First-principles data

formula  space group  system  functional  remark  result
In3GaN2As2  Cm  neutral interstitial hydrogen, 48-atom supercell  hybrid DFT (HSE06)  -  calculated HOMO-LUMO gap 0.000 eV
hexagonal InGaO3  -  nickel at the gallium position, 1/8 substitution  AM05+U  -  calculated HOMO-LUMO gap 0.603 eV
Hf2ZrGeO8  I-42m  neutral interstitial hafnium, 24-atom supercell  hybrid DFT (HSE06)  -  calculated HOMO-LUMO gap 1.620 eV
stannite Cu2ZnSiTe4  I-42m  bromine at the tellurium position, 1/16 substitution  DFT-PBEsol  doubtful: the moment doesn't fit the electron count, so bands are partly filled on this k-mesh  calculated HOMO-LUMO gap 0.000 eV
Sb2Te3  Fdd2  tin at the antimony position, 1/12 substitution  DFT (r2SCAN)  -  calculated HOMO-LUMO gap 0.000 eV
GaAl3B2As6  P3m1  tin at the arsenic position (site 6 of 6), 1/18 substitution  hybrid DFT (HSE06)  -  calculated HOMO-LUMO gap 0.000 eV
Cs2PdCl4  P4/mmm  rubidium at the cesium position, 25% Rb substitution  DFT-PBEsol  -  calculated HOMO-LUMO gap 1.738 eV
InGa4Al3Sb8  R3m  lead at the gallium position (site 4 of 4), 1/16 substitution  hybrid DFT (HSE06)  -  calculated HOMO-LUMO gap 0.000 eV
In6AlP2As5  Cm  neutral Al-on-P antisite (next to 4 In), 42-atom cell  r2SCAN+D4  doubtful: the moment doesn't fit the electron count, so bands are partly filled on this k-mesh  calculated HOMO-LUMO gap 0.000 eV
wolframite-type InVO4  -  hafnium at the indium position, 1/4 substitution  HSEsol  -  calculated HOMO-LUMO gap 1.530 eV; total magnetization of the cell 1 μ_B; largest local magnetic moment (spin contribution) 0.822 μ_B
SrZnSbF  P4/nmm  neutral antimony vacancy, 32-atom supercell  DFT (r2SCAN)  -  calculated HOMO-LUMO gap 0.000 eV
Ag2MnF6  C2/m  oxygen at the fluorine position (site 2 of 2), 16.7% O substitution  hybrid DFT (HSE06)  -  calculated HOMO-LUMO gap 0.993 eV; total magnetization of the cell 2 μ_B; largest local magnetic moment (spin contribution) 2.841 μ_B